According to DFT-HSE06, a manganese-for-hafnium substitution (Mn_Hf) in HfSiO4 (I4_1/amd) (charge -2, spin 5/2, about D2d symmetry, nucleus: O with 1 Si at 1.60 Å, 1 Hf at 2.15 Å and 1 Mn at 2.17 Å, 2.17 Å from the atom with the most spin, mean of 4 alike) has an integrated p spin density inside the atomic PAW sphere of 0.013 electrons.
According to TASK on r²SCAN+rVV10 geometries, a shorted capacitor of polar (Pca21) Hf0.5Zr0.5O2 (001) between Mo(110) electrodes (8 cation planes thick, ordered alloy, bcc Mo strained to fit the film, abrupt single-domain model, polarization counted from cubic fluorite, with Hf in place of all the outermost cations at its top interface, polarized away from the top interface) (remark: not checked against measurements) has a top-interface CBO shift from the stoichiometric-interface value of -0.03 eV.
At the HSE06 ΔSCF on r²SCAN geometries level, the carbon–sulfur complex (C_O–S_O) in beta-Ga2O3 (charge 0, on the O site with 3 Ga at 1.84 to 1.94 Å, atom: Ga with 5 O at 1.95 to 2.26 Å and 1 C at 1.98 Å, 2.0 Å from the defect) (remark: such values missed their lab check, which had only other elements) shows a Ga 2p core-level shift relative to the same site in the perfect crystal of -0.39 eV and a Ga 2p core-level binding energy shift relative to the average over Ga sites in the perfect crystal of -0.43 eV.
At the optB88-vdW//rev-vdW-DF2 level, the reaction Rh(EtCp)(chd)* → Rh(EtCp)* + chd* on Rh(211) precovered with 1.1 (EtCp) per nm² (1.78 nm² cell, chd: 1,3-cyclohexadiene) (remark: the same calculation in rev-vdW-DF2 missed its lab check on clean surfaces' barriers; an adsorbate's ring lies on the surface, and has nearly left its metal; DFT didn't follow the whole path) shows an energy barrier for the surface reaction from the adsorbed initial state of 0.17 eV.
According to rev-vdW-DF2//r²SCAN+rVV10, the reaction Cl* + H* → HCl (ligand's removal by adsorbed hydrogen; following HCl → Cl* + H*) on Al(111) surface, no adsorbates or surface termination groups (surface supercell of 1.10 nm²) (remark: not checked against measurements) has an energy of reaction to the separated products of 1.14 eV, a ΔE_rxn (adsorbed products, before desorption) of 0.96 eV and an E_des of the gaseous product of 0.18 eV.
At the rev-vdW-DF2//r²SCAN+rVV10 level, RuCp2 adsorbed on GaN(0001), with three F for every four top Ga atoms (associative (non-dissociative) adsorption at 0.95 nm⁻²) (remark: not checked against measurements; the slab has an unscreened polarization field; a bond of the surface opens) shows an adsorption energy E_ads (negative = exothermic) of -1.30 eV.
At the RPBE//rev-vdW-DF2 level, the surface reaction CH3CHCH2_ads → CH3CCH2_ads + H_ads on HfN(100), Hf/N termination (remark: not checked against measurements) shows a Δ_rE for separately adsorbed species of 0.19 eV.
According to r²SCAN-D4/SMD//B3LYP-D4, the splitting of SnF3-OSn(OH)3 (SnO2 model cluster) at the Sn–O bond by H2O2 (its O–O bond remaining unbroken) under aqueous conditions (3 additional explicit waters, etchant concentration 1 mol/L, via initial coordination of the entering group to the metal) (remark: this method missed its lab check; includes the metal's uptake of water; the metal may hold too few waters; forms with a further bridge, which can be much lower, were left out) has a G(reactant complex) − G(separated reactants) at 25 °C of -151.4 kJ/mol, an activation free energy from the separated reactants to the first transition state (Sn–O bond formation) at 25 °C of -115.3 kJ/mol, a relative Gibbs energy of intermediate 1 (bond intact, new group other than H2O on the metal center, 25 °C, separated reactants = 0) of -140.3 kJ/mol, a Gibbs free energy of TS2 (2 H transfers) relative to the separated reactants at 25 °C of -117.7 kJ/mol, a Gibbs free energy change at 25 °C from the separated reactants to the second intermediate, with the bond intact and a new non-water ligand on the metal center of -165.5 kJ/mol and a Gibbs free energy of TS3 (Sn-O bond cleavage) relative to the separated reactants at 25 °C of -110.5 kJ/mol.